Crystal; System; Theory; Remark; Longest Cl–Si bond in the adsorbed species [Å]; Adsorbate Si–Si bond length [Å]
Si2Cl6* on Mo3Si(110) (Si-terminated) with 14.8 F per nm² pre-adsorbed; surface cell area 1.35 nm²; rev-vdW-DF2; "the surface itself rearranges; the layer rearranges into a lower form than its reference; may include a further rebuilding of the surface"; 2.05; 2.34